First-principles data

compound; space group; case; method; remark; result
ZrTi3O8; P2; +0.8% uniaxial strain along [001]; DFT (PBEsol); -; "hole mass (harmonic mean over directions) 2.191 m_e; energy relative to the unstrained cell 0.494 meV/atom; uniaxial stress, positive in tension 1.914 GPa"
ZrGeO4; P21; -; DFT (PBE); doubtful; hole mass (harmonic mean over directions) 3.377 m_e
Li4Cl3Br; Cmmm; -; DFT-LDA; -; hole mass (harmonic mean over directions) 0.867 m_e
orthorhombic tin bismuth tantalum oxide Sn2BiTaO6; Pmm2; -; rev-vdW-DF2; doubtful; hole mass (harmonic mean over directions) 2.082 m_e
tetragonal lithium silver bromide Li4AgBr5; I4/mmm; -; DFT (PBE); -; hole mass (harmonic mean over directions) 0.519 m_e
rhombohedral SnMg2GeO6; R3; -; DFT (PBE); -; hole mass (harmonic mean over directions) 1.921 m_e
tetragonal Cs2ClBr; P4mm; -; DFT (PBE); doubtful; hole mass (harmonic mean over directions) 1.935 m_e
SnGe3O8; Cmmm; -; WC; -; hole mass (harmonic mean over directions) 1.404 m_e
beta-germanium nitride; -; -1.5% biaxial strain in the (0001) plane; DFT (PBE); -; "hole mass (harmonic mean over directions) 1.622 m_e; energy relative to the unstrained cell 7.739 meV/atom; mean in-plane stress, positive in tension -6.042 GPa"
ZrSSe; -; sheet, on the lattice of SnSSe; r2SCAN meta-GGA; -; hole mass (harmonic mean over directions) 0.237 m_e
HfZrSiGeTe8; -; sheet, -1% uniaxial strain along a shortest lattice vector; optB88-vdW; -; hole mass (harmonic mean over directions) 0.211 m_e
Hf2ZrS3Se3; P3m1; +1.5% biaxial strain in the (0001) plane; rev-vdW-DF2; -; "hole mass (harmonic mean over directions) 0.258 m_e; energy relative to the unstrained cell 4.612 meV/atom; mean in-plane stress, positive in tension 2.127 GPa"
InGaSSe; P-6m2; -; rVV10; doubtful: the gap is so narrow that the bands may be inverted; hole mass (harmonic mean over directions) 0.313 m_e
hexagonal Li3Ca3SbPAs; P-6; -; DFT (PBEsol); -; hole mass (harmonic mean over directions) 0.252 m_e
SnGe3Si2N8; Pm; +1% biaxial strain in the (001) plane; PBE+D3(BJ); -; "hole mass (harmonic mean over directions) 2.051 m_e; energy relative to the unstrained cell 1.981 meV/atom; mean in-plane stress, positive in tension 2.540 GPa"
monoclinic lead tin titanium oxide Pb3SnTi2O9; Cm; -; r2SCAN meta-GGA; -; hole mass (harmonic mean over directions) 0.652 m_e
trigonal barium bismuth selenide Ba2Bi2Se5; P-3m1; -; DFT-LDA; -; hole mass (harmonic mean over directions) 0.430 m_e
monoclinic NbCuO2S; Cc; -; DFT (PBE); doubtful: the gap is so narrow that the bands may be inverted; hole mass (harmonic mean over directions) 0.689 m_e
β-Si3N4; P63/m; +1.5% shear strain between [11-20] and [1-100]; GLLB-SC; -; hole mass (harmonic mean over directions) 1.196 m_e
tetragonal Ba6SiGeO10; I-42m; -; r2SCAN meta-GGA; doubtful; hole mass (harmonic mean over directions) 1.225 m_e
orthorhombic boron nitride; Fmm2; +2.4% uniaxial strain along [100], other dimensions held; LDA (VWN); -; hole mass (harmonic mean over directions) 0.903 m_e
orthorhombic tungsten molybdenum selenide WMo3Se8; Pmm2; +0.75% biaxial strain in the (010) plane; r2SCAN+rVV10; -; hole mass (harmonic mean over directions) 0.866 m_e
Sc4InN5; R-3m; +2% biaxial strain in the (0001) plane, other dimensions held; DFT-LDA; -; "hole mass (harmonic mean over directions) 0.558 m_e; mean in-plane stress, positive in tension 10.19 GPa"
Pb3O4; P42/mbc; -; DFT (PBEsol); -; hole mass (harmonic mean over directions) 1.081 m_e